Crystal  Space group  Method  Remark  Result
tetragonal Zr4MnCu  P4/mmm  hybrid DFT (HSE06)  -  density of states N(E) averaged over approximately EF ± 0.2 eV 0.504 states/eV per atom
tetragonal Co3Ni9O16  P-4m2  PBE+U  -  magnetization M 0.11 Bohr magnetons per atom
orthorhombic Mg3ZnSe2Te2  Pmm2  DFT (PBEsol)  -  arithmetic mean of the Voigt and Reuss shear moduli 15.12 GPa; polycrystalline Young's modulus (Hill) 40.71 GPa; ν_VRH 0.347; speed of sound (longitudinal, polycrystalline) 3.999 km s⁻¹; shear sound speed (polycrystalline) 1.937 km s⁻¹
rhombohedral LaAlRu2O6  R3  SevenNet-0 (machine-learned potential)  without LO-TO splitting  top zone-centre optical mode 608 cm^-1